Simulation summary

isolated slab with 8 metal-atom layers built from bulk P42/nmc ZrO2 in the (110) orientation, clean slab, indexed to a 3.6 × 3.6 × 5.2 Å bulk cell
functional: r2SCAN on r2SCAN+rVV10 geometries
remark: not checked against measurements; it may have no barrier to the lower form; only metastable
specific surface energy (mean of both faces): 1.77 J m⁻²
relative energy ΔE referenced to monoclinic P21/c bulk: 445.8 meV per cation
magnitude of the vacuum-level offset between the two faces: 0.02 eV

monoclinic HfO2 (space group P21/c), F on O's site next to interstitial N, in its lowest form at each charge
functional: HSE
remark: the pair may not be bound; not checked against measurements
relaxation volume of the defect with charge +2, electron chemical potential at the VBM: 3.5 Å3
relaxation volume for q = +2, EF at the CBM: 3.6 Å3
∂E^f/∂ε_biax, (001) plane, tensile ε > 0, q = +2, EF = VBM: -53 meV/%
first derivative of the defect formation energy with respect to tensile strain, [100] uniaxial stress, q = +2, Fermi level pinned at the top of the valence band: 28 meV/%

amorphous ternary oxide containing indium and zinc in a mole ratio of 1 to 3, O atom (neighbours Zn at 1.95 Å (which has 4 O), Zn at 1.99 Å (4 O), Zn at 2.00 Å (4 O), Zn at 2.02 Å (4 O); 2.69 Å from the defect) at interstitial H (charge 0; as H on metal; nearest metals Zn at 1.7 Å, Zn at 2.1 Å, Zn at 2.5 Å, Zn at 2.8 Å and Zn at 3.1 Å)
functional: LAK on r2SCAN geometries
remark: a learned potential made the glass; the structure isn't a minimum in HSE06; this form is never the stable one in HSE06
¹⁷O a_iso: -26.0 MHz
¹⁷O HFC tensor principal value of least magnitude: -11.6 MHz
¹⁷O hyperfine principal value (intermediate in magnitude): -11.7 MHz
¹⁷O hyperfine principal value (largest in magnitude): -54.7 MHz

Ge4Se3S (space group P-1), B interstitial (B_i), alloy with ordered site occupancies, growth conditions best suited to forming the defect, μ_B − μ_B(elemental) = -0.38 eV
functional: r2SCAN+rVV10 with HSE06 band edges
remark: a lower state may be missing; not checked against measurements
formation energy at the VBM for charge state -3: 5.27 eV
defect formation enthalpy with the Fermi energy at midgap: 2.44 eV

reaction of TiCl4 with H2O2 to form Ti(OOH)Cl3 and HCl in the gas phase
functional: r2SCAN-D4//ωB97X-D3(BJ)
remark: the same calculation in ωB97M-V missed its lab check on activation energies
enthalpic barrier at 298 K from infinitely separated reactants along the singlet reaction path: 5.2 kJ/mol

InP (indium(III) phosphide) (space group F-43m), Sc substituting for In at an intrinsic stacking fault (ISF) on (111), charge q = 0, vs. the same site in the bulk crystal
functional: PBEsol on rescaled r2SCAN geometries (VASP)
remark: not checked against measurements
segregation energy in a hexagonally stacked layer 0.4 Å from the fault centre towards the cation face: -0.059 eV
site energy at 3.0 Å from the fault center toward the anion face (hexagonal stacking): -0.043 eV

initially bare wurtzite ZnO(10-10), after adsorbing 4.5 HCl per nm², 1.34 nm² cell
functional: r2SCAN+rVV10
mean Bader charge of added Cl bonded to 2 Zn: -0.62 e
mean Cl-Zn bond length for added chlorine bonded to 2 Zn: 2.392 angstrom

SiH4 adsorbed on 4H-SiC(000-1), with one H on each top C atom, coverage 1.02 per nm², intact
functional: RPA@PBEsol//r2SCAN+rVV10
remark: not checked against measurements
Ead (negative values indicate attraction to the surface): -0.12 eV

reaction CO* → C* + O* on Si-terminated MnP-type RhSi(011) (axes b < a < c)
functional: RPBE//rev-vdW-DF2
remark: not checked against measurements
reaction energy at infinite separation of the adsorbed species: 1.65 eV

interstitial H in non-crystalline In-Zn oxide of metal ratio In:Zn = 5:1, mean across samples, EF at CBM, reservoir ½H2
functional: HSE
remark: a learned potential made the glass; not checked against measurements
site-minimum formation energy, charge +1: -1.64 eV
formation energy at the most stable site in charge state -1 (hydride only at charge -1): 0.99 eV

clean Mo(110) vs. amorphous SiO2 with 4.1 OH/nm², initial uptake of MoOF4 after the inhibitor bis(dimethylamino)dimethylsilane (100 Pa; a layer with a one-molecule gap in each cell wherever it stays), gas-phase precursor at a pressure of 10 Pa
functional: transition-state theory on rev-vdW-DF2//r2SCAN+rVV10 (no better than guessing on published processes)
remark: this method missed its lab check on sticking probabilities; first steps on ideal surfaces, not a film's selectivity; one patch of a glass that a learned potential made; the slab has a lower form; this approach missed its lab check on selectivity; uptake on Mo(110) is rough
log10 of the relative uptake rate on Mo(110) versus SiO2 at 250 °C: 6.5

unimolecular decomposition SiO(OH)⁻ → O⁻ + Si(OH) in vacuum
functional: ωB97M-V//ωB97X-D3(BJ)
remark: not checked against measurements
0 K dissociation energy: 6.79 eV

second transition state in the aqueous oxidation of the Si-Si bond of SiH2F-SiH3 (a cluster model of silicon) by H2O2, 3 further explicit waters, etchant at 1 mol/L, multistep oxidation; at this point: 2 Si-O bonds form, Si-Si breaks, O-O breaks and 2 H transfers
functional: B3LYP-D4/C-PCM
Si(central)–Si(leaving) bond length: 2.455 angstrom
abs(ν_imag): 537 1/cm
incipient Si–O bond length: 2.940 angstrom
∠(incoming group···central atom–leaving group): 101 deg

AlN(0001) with a mixed 3:1 NH2:NH3 termination, one group on every top Al atom, tetraisopropoxohafnium adsorbed, lateral cell area: 1.00 nm²
functional: transition-state theory on HSE06-D3(BJ)//r2SCAN+rVV10
remark: not checked against measurements; crowded by its periodic images; the polar slab has an unscreened field
Arrhenius activation energy for molecular desorption (250 °C): 1.33 eV
base-10 logarithm of the rate constant for desorption of the intact molecule in s⁻¹ at 150 °C: 4.9
base-10 logarithm of the rate constant for desorption of the intact molecule in s⁻¹ at 250 °C: 8.0
base-10 logarithm of the rate constant for desorption of the intact molecule in s⁻¹ at 350 °C: 10.0
base-10 logarithm of the rate constant for desorption of the intact molecule in s⁻¹ at 450 °C: 11.5

atomic Cl adsorbed on Si-terminated C54-TiSi2(111) precovered with 8.8 Si per nm², 1.36 nm² cell
functional: rev-vdW-DF2
net adsorbate charge (Bader partitioning of the electron density): -0.72 e
change in work function due to adsorption: 0.08 eV
highest harmonic vibrational frequency of the adsorbate: 320 1/cm

F⁻-promoted hydrolytic cleavage of the Si–N bond of Si(OH)3-NHSiH3 (a cluster representing silicon nitride) in water, direct mechanism with no adduct intermediate, 3 additional explicit waters, etchant concentration 1 mol/L
functional: LC-ωPBE-D3(BJ)/SMD//B3LYP-D4
remark: this method missed its lab check; the change with temperature is unreliable; ωB97M-V's Si-N barriers are far below those from measured etch rates
log₁₀(k_TST/s⁻¹) per bond (80 °C, [etchant] = 1 M): -0.4